PH3 adsorbed on Si(100)-(2×1), with one OH and one H on each dimer, and every OH on the same side of the row, coverage 0.85 per nm², intact
functional: CCSD(T)-corrected RPA+rSE//r2SCAN+rVV10
remark: not checked against measurements
adsorption energy (negative if bound): -0.31 eV

quartz (SiO2) (P3_221, trigonal), gallium–hydrogen complex (Ga_Si–H_i), net spin moment: 0 μB for charge 0, 1 μB for charge -1
functional: HISS
remark: it has rearranged away from the named sites; one charge is never the lowest (negative U); one vibration describes it poorly; from an extrapolated curve; such barriers missed their lab check, and real ones can be far lower
classical capture barrier from the configuration-coordinate curves (electron capture at charge 0): 1.18 eV
Marcus capture barrier (electron capture at charge 0): 0.45 eV
Marcus capture barrier (hole capture at charge -1): 1.96 eV

ordered Hf0.5Zr0.5O2 (Pc, monoclinic), tantalum–hydrogen complex (Ta_Hf–H_i), polar orthorhombic phase, alternating Hf and Zr (001) layers, charge state -2, C1 symmetry
functional: PBEsol at r2SCAN's lattice
bond length H-Ta (at the defect): 1.803 Å

amorphous Hf2Si2O5N2, reaction Hf-N + H2O → Hf-OH + H-N of one molecule with one Hf-N bond, at one 2.08 Å bond picked for a low transition state and for a low product, with the attacked Hf bonded to 3 N and 2 O, and the leaving N to 1 Si and 2 Hf at angles of 97° and 117° to the bond, in the product
functional: r2SCAN+rVV10
remark: a learned potential made the glass; other bonds change too; the attacked bond doesn't fully break
distance from the attacked Hf to the leaving N: 2.26 Å
distance from the attacked Hf to the molecule's O: 2.22 Å
distance from the molecule's O to the transferred H: 4.05 Å
distance from the leaving N to the transferred H: 1.04 Å

bare Al(111), reaction MoF6 → MoF5* + F* (dissociative adsorption), 1.10 nm² cell
functional: rev-vdW-DF2//r2SCAN+rVV10
remark: r2SCAN+rVV10 missed its lab check on barriers; a barrierless path may exist
activation barrier (from the adsorbed state): 0.27 eV
transition-state energy (relative to the separated reactants): -2.69 eV
reverse barrier: 0.05 eV

YPdGa (Pnma), r2SCAN structure, axes b < a < c
functional: PBEsol + Boltzmann transport with a constant mean free path
remark: the same calculation in r2SCAN missed its lab check
apparent carrier density from the size of the mean Hall coefficient at 295 K: 5.81 ×10²² cm⁻³
Hall mobility at 295 K per nm of mean free path: 0.703 cm²/(V s)

gas-phase dissociation SiH2=NH⁻ → SiHNH⁻ + H, parent molecule: silanimine
functional: ωB97M-V//ωB97X-D3(BJ)
remark: not checked against measurements
dissociation energy at 0 K: 2.07 eV

beta-Ga2O3 (C2/m), Sb on Ga's site, in its lowest form at each charge
functional: DD-r2SCAN
remark: not checked against measurements
transition level above valence band (+2/0): 4.49 eV
pressure coefficient of the transition level's height above the valence band (+2/0): 30 meV/GPa
pressure coefficient of the transition level's depth below the conduction band (+2/0): 15 meV/GPa

InGaZnO4 in a low-density amorphous state at 4.75 g/cm³, In atom (neighbours O at 2.02, 2.06, 2.06 and 2.11 Å; nearest metal Zn at 3.26 Å; 4.72 Å from the defect) at an O vacancy holding one H (charge 0; as H on metal; the missing O was bonded to 2 In and 1 Ga; nearest metals Ga at 1.8 Å, In at 2.2 Å, In at 2.4 Å, Ga at 3.3 Å and Zn at 3.3 Å)
functional: HSE06 on r2SCAN geometries
remark: a learned potential made the glass; it may ionize in a larger cell; this form is never the stable one in HSE06
net s spin on the atom (in its PAW sphere): 0.008 electrons
net p spin on the atom (in its PAW sphere): 0.003 electrons
net d spin on the atom (in its PAW sphere): 0.001 electrons

gas-phase reaction CoCp(CO) + Si(OH)(NH2)3 → CoH(OSi(NH2)3)Cp(CO), second reactant: a molecular model of a silanol on nitride; surface modeled: silicon nitride
functional: ωB97X-D3(BJ)
H-O distance (broken bond, in the product): 2.37 Å
H-O Mayer bond order (broken bond, in the product): 0.00
Co-H distance (new bond in the product): 1.44 Å
Co-H Mayer bond order (new bond in the product): 0.83
Co-O distance (new bond in the product): 1.87 Å
Co-O Mayer bond order (new bond in the product): 0.79

pair of neutral B and Y atoms in vacuum, classical trajectories on the repulsive branch of the lowest potential curve found, Y impinging on stationary B, laboratory impact energy
functional: scalar-relativistic r2SCAN
remark: not checked against measurements
nuclear stopping cross section (at 922 eV): 431 eV Å²
nuclear stopping cross section (at 2767 eV): 719 eV Å²
nuclear stopping cross section (at 9224 eV): 1060 eV Å²
nuclear stopping cross section (at 27673 eV): 1320 eV Å²

gas-phase dissociative ionization e⁻ + GaH2(NMe2) → GaH(NMe2) + H⁺ + 2 e⁻
functional: ωB97M-V//ωB97X-D3(BJ)
remark: not checked against measurements
thermochemical threshold energy at 0 K: 16.94 eV

amorphous MgSiO3, reaction Si-O + H2O → Si-OH + H-O of one molecule with one Si-O bond, at one 1.61 Å bond picked as typical, with the attacked Si bonded to 4 O, and the leaving O to 1 Si and 3 Mg at angles of 82°, 99° and 113° to the bond
functional: r2SCAN+rVV10
remark: a learned potential made the glass; other bonds change too
zero-point correction to the energy of the molecule beside the bond before it reacts (relative to the free gas and the empty glass): 0.12 eV

wurtzite Al0.67Sc0.33N:Ti with 18.8% cation-site substitution and 6.25% of cation sites vacant for charge compensation, single-domain, fully relaxed Al20Sc16Ti9N48 supercell, one special quasi-random structure
functional: r2SCAN+rVV10
remark: not checked against measurements
elastic constant C11: 273 GPa
elastic constant C12: 174 GPa
elastic constant C13: 141 GPa
elastic constant C33: 121 GPa
elastic constant C44: 123 GPa

P-doped amorphous SiO2 (PSG) with eight Si atoms for every P atom (simulation cell Si32P4O74), one triplet O2 molecule, one simulation cell's bottleneck, Si9P1O10 ring, centered 1.44 Å from the closest atom of the pristine glass, closest contact O···O = 2.55 Å
functional: transition-state theory on r2SCAN+rVV10
remark: not checked against measurements; the glass is a bond-switching model; the search can miss sites where the gas takes an electron or reacts; uncertain by an order of magnitude or more; a real film may be far more permeable
log10 of the permeability in mol/(m s Pa) (that cell's, dilute gas, 25 °C): -28.1
log10 of the permeability in mol/(m s Pa) (that cell's, dilute gas, 200 °C): -23.3
log10 of the permeability in mol/(m s Pa) (that cell's, dilute gas, 400 °C): -20.8
log10 of the permeability in mol/(m s Pa) (that cell's, dilute gas, 900 °C): -18.2

Si-terminated hexagonal MoSi2(10-11) with one Mo atom 1.2 Å below the surface replaced by Al, Al moves off-site on relaxation
functional: RPBE on rescaled rev-vdW-DF2 geometries
remark: the same calculation in rev-vdW-DF2 missed its lab check on pure metals
substitution energy (Al taken from solid Al, Mo returned to solid Mo): 1.57 eV
segregation energy (from the like site 4.6 Å deep, negative if this site is favored): -1.29 eV

amorphous In-Ga-Zn oxide (In:Ga:Zn = 1:3:6), Ga atom (bonded to 4 O at 1.81 to 1.92 Å) (the lower in coupling of 2 such), defect-free, quenched sample 4
functional: LAK on r2SCAN geometries
remark: such values missed their lab check; a learned potential made the glass; the sign means little, as η is near 1
quadrupole coupling C_Q of ⁷¹Ga: -24.0 MHz

aqueous species Co(H2PO4)(H2O)5⁺, octahedral, quartet, ligand bound by 1 phosphoryl O, protonated at phosphoryl O ×2; ligand, in any protonation state: phosphate
functional: ωB97M-V/SMD//B3LYP-D4 with no outer waters
Wiberg bond order from Co to the ligand's phosphoryl O: 0.19
lowest Wiberg bond order from Co to water: 0.15
highest Wiberg bond order from Co to water: 0.16

gaseous Si(CH3)(OSiH3)2(OSi(OCH3)2(CH2CH2CH3))
functional: ωB97X-D3(BJ)
dipole moment: 1.49 D

pair of neutral Pd and Hf atoms in vacuum, zero of energy at infinitely separated atoms, lowest electronic state obtained
functional: scalar-relativistic MP2
remark: not checked against measurements
interaction energy (0.9 Å apart): 370.2 eV
interaction energy (1 Å apart): 220.4 eV

Pbcn HfO2 (110) slab in vacuum (6 cation layers), indices based on a 4.9 × 5.7 × 5.2 Å unit cell, bare surfaces
functional: r2SCAN+rVV10
remark: not checked against measurements
surface stress along the cell's 5.20 Å edge (positive if tensile): -3.06 N/m
surface stress perpendicular to the cell's 5.20 Å edge (positive if tensile): -0.55 N/m
magnitude of the shear surface stress along the cell's 5.20 Å edge: 0.03 N/m

atomic ruthenium on the aluminum-terminated (110) facet of the CuAl2 θ phase (one adatom per cell), cut with its top layer 1.35 Å above the next (Al) layer, termination variant 1, 163 Å² surface cell
functional: PBEsol + Boltzmann transport
remark: the same calculation in r2SCAN missed its lab check on pure metals
diffuseness 1 - p of electron scattering (share of drift momentum lost, 0 if specular): 0.612
added resistivity times thickness per surface of a thick film (averaged over current directions): 7.64 μΩ cm nm
added resistivity times thickness per surface of a thick film (current along [001]): 6.83 μΩ cm nm
added resistivity times thickness per surface of a thick film (current along [1-10]): 8.44 μΩ cm nm
diffuse-scattering cross-section per defect: 38.3 Å²
rise in resistivity times thickness over the clean surface's, scaled to one defect per nm²: 4.78 μΩ cm nm

GaN (space group P63mc) doped with 1.2×10²¹ cm⁻³ Sn (2.78% of the Ga sublattice), periodic dopants in charge state q = 0, undoped lattice parameters from r2SCAN, w/o SOC
functional: HSE06 on r2SCAN geometries
remark: not checked against measurements
band velocity relative to the undoped band's (corrected for the array's band folding, at the Fermi surface): 0.96
spectral weight kept by the unfolded band (at the Fermi surface): 78 %
share of the band on Sn (at the Fermi surface): 8.8 %
share of the band on the replaced atom before doping (at the Fermi surface): 1.0 %

near-interfacial V_O defect with one H atom added, a-Al2O3 on a-InGaZnO4, 0.2 Å into the a-InGaZnO4 from interface 1
functional: HISS
remark: one site in one model; a metastable level in HSE06; the passivant doesn't stay bonded at the defect; its depth differs with its charge; the same calculation in HSE06 missed its lab check
transition level above valence band of amorphous InGaZnO4 (+2/+1): 1.67 eV